{"formula": "YGa4AlP6", "sg": "P3m1", "xc": "PBEsol", "remark": "doubtful", "average ε_∞": 10.35, "direction-averaged n(0)": 3.217}
{"formula": "ZrV2N3", "sg": "P4/mmm", "xc": "r2SCAN+rVV10", "near-Fermi-level density of states (DOS, window half-width ≈ 0.4 eV) [states/eV per atom]": 0.565, "electron spin polarization in an energy window around E_F [%]": 55.56, "maximum local spin moment [Bohr magnetons]": 1.707}
{"formula": "VPt3", "sg": "Pm-3m", "case": "+3% uniaxial strain along [001], other dimensions held", "xc": "MEAM (force field)", "energy difference ΔE with respect to the unstrained lattice [meV atom⁻¹]": 13.41, "uniaxial stress (tension positive) [GPa]": 9.626}
{"formula": "Hf3TiRh2", "sg": "P4mm", "xc": "HSE06", "atomic volume [Å3/atom]": 17.8}
{"formula": "TlAlPAs", "sg": "Cc", "xc": "SOGGA11-X", "calculated bandgap [eV]": 2.66}
{"formula": "1T-HfSe2", "case": "+1.6% [1-100] uniaxial strain", "xc": "r2SCAN+rVV10", "atomic volume [Å3/atom]": 25.4}
{"formula": "hcp Mg", "sg": "P6_3/mmc", "case": "-1.2% [11-20] uniaxial strain", "xc": "WC", "near-Fermi-level density of states (DOS, window half-width ≈ 0.2 eV) [states/eV per atom]": 0.406, "mean Fermi velocity ⟨v_F⟩ [10⁵ m/s]": 9.229, "isotropically averaged Drude plasma energy [eV]": 7.776, "mean ρ_0 × λ over crystal directions [10⁻¹⁶ Ω m²]": 9.573, "energy difference ΔE with respect to the unstrained lattice [meV atom⁻¹]": 0.576, "uniaxial stress (tension positive) [GPa]": -0.683}
{"formula": "HfSn2", "sg": "Cmcm", "case": "(001) in-plane biaxial strain of -0.75%", "xc": "PBEsol", "wavenumber of the lowest-lying optical phonon at the Brillouin zone centre (negative if imaginary) [cm^-1]": 62.25}
{"formula": "In2Al3P5", "sg": "R-3m", "xc": "MACE-MPA-0 (machine-learned potential)", "c44 [GPa]": 49.83, "VRH Poisson's ratio": 0.297, "longitudinal sound speed in the polycrystalline material [km/s]": 6.141, "transverse acoustic velocity v_T in polycrystalline form [km/s]": 3.300, "θ_D from the mean sound velocity [K]": 417.8}
{"formula": "Zn2Si", "sg": "Fm-3m", "xc": "PET-OMAD-S (machine-learned potential)", "atomic volume [Å3/atom]": 16.4}
{"formula": "PbHg3S4", "sg": "I-42m", "xc": "MACE-MPA-0 (machine-learned potential)", "Hill shear modulus [GPa]": 2.70, "VRH Young's modulus [GPa]": 7.92, "c11 [GPa]": 46.54, "c12 [GPa]": 35.55, "c13 [GPa]": 35.09, "c33 [GPa]": 43.44}
{"formula": "NiAs-type NbS", "sg": "P6_3/mmc", "case": "-1% [1-100] uniaxial strain", "xc": "r2SCAN", "wavenumber of the lowest-lying optical phonon at the Brillouin zone centre (negative if imaginary) [cm^-1]": 143.1}